We ran r2SCAN meta-GGA on AgCuCl6 in #148 (at 3 GPa) and found that its unit cell dimension a is 5.892 Å, its lattice constant c is 16.28 Å, its mass density is 3.909 g/cm3, its mean nearest-neighbor separation is 2.324 Å, its shortest bond length from Cl to its first coordination sphere is 2.307 Å and its distance from chlorine to the furthest atom in its first coordination sphere is 2.445 Å.